The (051) surface of Ti2NbPt3Al2Ge (space group #44) was studied in r²SCAN, where its surface energy per unit area equals 1.86 J m⁻².
The (031) surface of alpha-NF3 was studied in r2SCAN+rVV10, where its surface energy per unit area equals 0.10 J m⁻².